Calculated properties

formula & system & theory & remark & result \\
\hline
ZrO$_{2}$ in the tetragonal P42/nmc phase with 6.25% calcium and 12.5% tantalum substitution on the cation sublattice & zero external stress, random alloy modelled by one Zr$_{26}$Ta$_{4}$Ca$_{2}$O$_{64}$ SQS & r2SCAN & the same calculation in r2SCAN+rVV10 missed its lab check; the tetragonal cell is distorted, and is tetragonal only on average; the cell is held, and may deform if free; linear only in small fields; functionals disagree widely & average low-frequency dielectric constant at constant strain 45.2; ε$_{min}$^S (static, smallest principal value) 19.0; intermediate principal value of the clamped static dielectric tensor 44.5; largest eigenvalue of the static dielectric tensor at fixed strain 72.2 \\
ZrO$_{2}$ in the tetragonal P42/nmc phase with 3.12% strontium and 6.25% niobium substitution on the cation sublattice & zero external stress, random alloy modelled by one Zr$_{29}$Nb$_{2}$SrO$_{64}$ SQS & PBEsol & the same calculation in r2SCAN+rVV10 missed its lab check & average low-frequency dielectric constant at constant strain 46.2; ε$_{min}$^S (static, smallest principal value) 22.1; intermediate principal value of the clamped static dielectric tensor 55.9; largest eigenvalue of the static dielectric tensor at fixed strain 60.7 \\
tetragonal (P42/nmc) ZrO$_{2}$ doped with 6.25 at.% Sn (cation basis) & in-plane cell vectors of the polar phase's (111) plane scaled by +2% biaxial strain, own orientation of lowest energy, one special quasi-random Zr$_{30}$Sn$_{2}$O$_{64}$ cell & LDA & the same calculation in r2SCAN+rVV10 missed its lab check; the tetragonal cell is distorted, and is tetragonal only on average & average low-frequency dielectric constant at constant strain 43.3; strain-clamped static relative permittivity normal to the film, c axis at about 55° to the normal 28.9; ε$_{min}$^S (static, smallest principal value) 19.1; intermediate principal value of the clamped static dielectric tensor 37.6; largest eigenvalue of the static dielectric tensor at fixed strain 73.0 \\
polar o-HfO$_{2}$ with 12.5% of the cations replaced by La and 3.12% of the O sites left vacant as compensation & (001) film, in-plane biaxial strain +2%, a single quasi-random Hf$_{28}$La$_{4}$O$_{62}$ configuration & r2SCAN+rVV10 & not checked against measurements; the polar phase is strongly distorted & average low-frequency dielectric constant at constant strain 25.9; ε$_{⊥}$ (static, normal to the film plane, fixed strain) 27.9; mean electronic dielectric constant 4.64; long-axis (a) static dielectric constant, strain-clamped 22.3; static dielectric constant along b at fixed strain 27.6; ε$_{cc}$(0) at fixed strain, c being the polar axis 27.9 \\
polar orthorhombic (Pca21) Hf0.5Zr0.5O2 with Tm on 12.5% of the cation sites and compensating vacancies on 3.12% of the O sites & stress-free, one quasi-random Hf14Zr14Tm4O62 cell & r2SCAN & - & average low-frequency dielectric constant at constant strain 24.6; long-axis (a) static dielectric constant, strain-clamped 20.6; static dielectric constant along b at fixed strain 24.7; ε$_{cc}$(0) at fixed strain, c being the polar axis 28.5 \\
polar orthorhombic (Pca21) ZrO$_{2}$ with La on 12.5% of the cation sites and Mo on 6.25% of the cation sites & zero external stress, random alloy modelled by one Zr$_{26}$La$_{4}$Mo$_{2}$O$_{64}$ SQS & PBEsol & - & average low-frequency dielectric constant at constant strain 31.4; long-axis (a) static dielectric constant, strain-clamped 24.3; static dielectric constant along b at fixed strain 35.1; ε$_{cc}$(0) at fixed strain, c being the polar axis 34.8 \\
tetragonal Hf$_{0.5}$Zr$_{0.5}$O$_{2}$ (P42/nmc) with cation sites 3.12% occupied by Sr and O sites 1.56% vacant for compensation and 1.56% vacant uncompensated & zero external stress, random alloy modelled by one Zr$_{16}$Hf$_{15}$SrO$_{62}$ SQS & LDA & the same calculation in r2SCAN+rVV10 missed its lab check; the tetragonal cell is distorted, and is tetragonal only on average; linear only in small fields & average low-frequency dielectric constant at constant strain 32.9; ε$_{min}$^S (static, smallest principal value) 25.9; intermediate principal value of the clamped static dielectric tensor 32.1; largest eigenvalue of the static dielectric tensor at fixed strain 40.7 \\
perovskite SrHfO$_{3}$ with K substituting for 2 Sr and 1 missing O per 8 formula units & lowest-energy configuration found, zero stress, space group Pm, pseudocubic axes a ≤ b ≤ c, single-domain response at 0 K and constant strain & PBEsol & the same calculation in r2SCAN+rVV10 missed its lab check & mean static relative permittivity 28.4; static ε$_{r}$ (E ∥ a) 29.9; b-axis static dielectric constant 27.5; static relative permittivity along the c axis 27.9 \\
scandium-doped Hf$_{0.75}$Zr$_{0.25}$O$_{2}$, monoclinic P21/c polymorph, 12.5% cation-site substitution, 3.12% of O sites vacant as compensation & zero external stress, random alloy modelled by one Hf$_{21}$Zr$_{7}$Sc$_{4}$O$_{62}$ SQS & PBEsol & - & average low-frequency dielectric constant at constant strain 18.3; ε$_{min}$^S (static, smallest principal value) 15.6; intermediate principal value of the clamped static dielectric tensor 19.1; largest eigenvalue of the static dielectric tensor at fixed strain 20.1 \\
polar orthorhombic (Pca21) Hf0.5Zr0.5O2 with Sr on 3.12% of the cation sites and Ta on 6.25% of the cation sites & stress-free, one quasi-random Zr15Hf14Ta2SrO64 cell & HSE06 & - & average low-frequency dielectric constant at constant strain 23.7; long-axis (a) static dielectric constant, strain-clamped 20.5; static dielectric constant along b at fixed strain 26.0; ε$_{cc}$(0) at fixed strain, c being the polar axis 24.6 \\
Sr/Ta co-substituted ZrO$_{2}$ (monoclinic, P21/c) with cation fractions of 6.25% and 12.5%, respectively & zero external stress, random alloy modelled by one Zr$_{26}$Ta$_{4}$Sr$_{2}$O$_{64}$ SQS & LDA & - & average low-frequency dielectric constant at constant strain 20.5; ε$_{min}$^S (static, smallest principal value) 16.4; intermediate principal value of the clamped static dielectric tensor 21.5; largest eigenvalue of the static dielectric tensor at fixed strain 23.4 \\
neodymium-doped tetragonal ZrO$_{2}$ (space group P42/nmc) with Nd on 6.25% of its cation sites and compensating vacancies on 1.56% of its O sites & in-plane cell vectors of the polar phase's (001) plane scaled by -2% biaxial strain, own orientation of lowest energy, one special quasi-random Zr$_{30}$Nd$_{2}$O$_{63}$ cell & r2SCAN+rVV10 & this method missed its lab check & average low-frequency dielectric constant at constant strain 38.6; static ε$_{33}$^S/ε$_{0}$ (axis 3 along both the film normal and the fourfold axis) 22.2; ε$_{min}$^S (static, smallest principal value) 22.2; intermediate principal value of the clamped static dielectric tensor 45.7; largest eigenvalue of the static dielectric tensor at fixed strain 47.8 \\